DFT results

Crystal  Symmetry  Method  Remark  Result
tetragonal AgGa$_{2}$LiSe$_{4}$  I$\bar{4}$  HSE  -  hole mass (harmonic mean over directions) 0.477 m_e; shear modulus (Hill average) 19.78 GPa; Young's modulus (Hill average) 51.87 GPa; highest zone-centre vibration of the computed cell 318.1 cm⁻¹; energy of mixing from AgGaSe2 and LiGaSe2 in the I-42d structure -1.299 meV/atom; Poisson's ratio (Hill average) 0.311
Rb3KS2  P-4m2  BLYP  doubtful  hole mass (harmonic mean over directions) 2.964 m_e
monoclinic Ca$_{2}$MgO$_{6}$Te  C2/m  GGA-PBEsol  doubtful  hole mass (harmonic mean over directions) 1.810 m_e
cubic KPSr  F$\bar{4}$3m  DFT-LDA  doubtful  hole mass (harmonic mean over directions) 1.247 m_e
tetragonal BiF$_{4}$Fr$_{2}$H$_{2}$Rb  I4/mmm  N12  -  hole mass (harmonic mean over directions) 0.858 m_e
tetragonal Br$_{2}$Cl$_{4}$Cs$_{2}$Te  I4/mmm  PBEsol+D3  -  hole mass (harmonic mean over directions) 1.348 m_e
triclinic Al$_{3}$GaIn$_{2}$P$_{6}$  P1  SCAN+rVV10  -  hole mass (harmonic mean over directions) 0.291 m_e; energy of mixing from InAl2P3 and InGa2P3 in the Cc structure 0.922 meV/atom
tetragonal Al$_{3}$AsSb$_{2}$  I$\bar{4}$m2  GGA-PBEsol  -  hole mass (harmonic mean over directions) 0.184 m_e; shear modulus (Hill average) 31.80 GPa; Young's modulus (Hill average) 80.85 GPa; elastic constant C11 107.7 GPa; elastic constant C12 25.30 GPa
rhombohedral La$_{2}$MgO$_{6}$Zr  R$\bar{3}$  GGA-PBEsol  -  hole mass (harmonic mean over directions) 1.111 m_e
tetragonal Cd$_{2}$N$_{4}$SiSn  I$\bar{4}$  DFT-LDA  -  hole mass (harmonic mean over directions) 0.986 m_e; shear modulus (Hill average) 72.54 GPa; Young's modulus (Hill average) 189.8 GPa; elastic constant C11 236.3 GPa; elastic constant C12 129.7 GPa
HfSn2GeO8  P2/m  GGA-PBEsol  -  hole mass (harmonic mean over directions) 1.617 m_e; shear modulus (Hill average) 99.84 GPa; Young's modulus (Hill average) 258.4 GPa; Poisson's ratio (Hill average) 0.294; longitudinal speed of sound in a polycrystal 6.805 km/s
tetragonal KNa$_{3}$Te$_{2}$  P$\bar{4}$m2  r2SCAN+D4  doubtful  hole mass (harmonic mean over directions) 1.037 m_e
Ba3OTe2  P-3m1  MS0  -  hole mass (harmonic mean over directions) 0.497 m_e
trigonal Ga$_{2}$MgO$_{6}$Sn  P$\bar{3}$m1  SOGGA11  -  hole mass (harmonic mean over directions) 1.454 m_e
monoclinic AsBi$_{3}$S$_{2}$Se$_{4}$  Cm  r2SCAN+D3(BJ)  -  hole mass (harmonic mean over directions) 0.930 m_e
BeNbOsGa  F-43m  GGA-PBEsol  doubtful: the gap is so narrow that the bands may be inverted  hole mass (harmonic mean over directions) 0.366 m_e
hexagonal HLaS  P6$_{3}$/mmc  LDA+U+SOC  -  hole mass (harmonic mean over directions) 0.983 m_e
BaPbSe2  P4/mmm  r²SCAN  -  hole mass (harmonic mean over directions) 0.215 m_e
LuZrTaO6  P42nm  r2SCAN+rVV10  -  hole mass (harmonic mean over directions) 2.820 m_e
tetragonal AgF$_{4}$H$_{2}$K  I422  r²SCAN  doubtful  hole mass (harmonic mean over directions) 3.781 m_e
HfSi3C4  P-4m2  GFN1-xTB (tight binding)  doubtful  hole mass (harmonic mean over directions) 1.714 m_e
rhombohedral AuO$_{2}$Rh  R$\bar{3}$m  r²SCAN  -  hole mass (harmonic mean over directions) 2.180 m_e; shear modulus (Hill average) 50.79 GPa; Young's modulus (Hill average) 139.8 GPa; elastic constant C11 251.6 GPa; elastic constant C12 118.0 GPa; elastic constant C13 156.6 GPa
orthorhombic Al$_{2}$LuN$_{3}$  Imm2  DFT-LDA  -  hole mass (harmonic mean over directions) 1.567 m_e
trigonal As$_{2}$HfO$_{8}$Sr  P$\bar{3}$m1  r2SCAN+D3(BJ)  -  hole mass (harmonic mean over directions) 2.330 m_e